* Cs₄CaMn₃F₁₂ [Im-3m, cubic]: r2SCAN+U shifted to the HSE06 gap photon energy at which the direct absorption coefficient reaches 10 μm⁻¹ 7.64 eV, α at 589 nm (direct transitions only) 0.00 per μm, ideal solar conversion efficiency of a 0.5 micron thick PV cell without phonon-assisted absorption 0.0 %
* Mg₆IrAg₂ [P-3m1, trigonal]: r2SCAN DOS at the Fermi level (SOC included) 0.37 per eV per atom
* Cs₂AsOF₅ [I4mm, tetragonal]: r2SCAN ΔEf -2.56 eV/atom
* Cs₂Cu₂P₆O₁₈·8H₂O [P-1, triclinic]: HSE06 calculated minimum direct band gap 4.61 eV